Calculated properties

crystal & symmetry & theory & result \\
\hline
MnTiO4 & Cmmm & r2SCAN & highest magnetic moment on any atom 2.49 Bohr magnetons; μ_0M_s 0.00 T; ferromagnetic stabilization energy relative to the lowest competing magnetic order -11 meV per magnetic atom \\
CuBe3AlO5 & R-3m & r2SCAN & elastic shear modulus 126 GPa; modulus of elasticity in tension 314 GPa \\